The (010) face of monoclinic silver gallium ditelluride (P2_1/c, #14) (8.2 Å thick) was studied in r2SCAN meta-GGA, where its CBM depth below vacuum equals 3.92 eV. The (001) face of orthorhombic caesium tribromide (Pnma, #62) (14.3 Å thick) was studied in r2SCAN meta-GGA, where its E_vac − E_VBM equals 6.68 eV. The (001) face of monoclinic SrAl2TiO6 (C2/c, #15) (8.3 Å thick) was studied in HSE06 hybrid DFT, where its CBM depth below vacuum equals 2.81 eV. Within GAM, Se replacing N in orthorhombic Hf3AlN (Cmcm, #63) (sublattice concentration 1/6) is found to have a DOS near EF (about ±0.4 eV) of 0.474 states/eV per atom.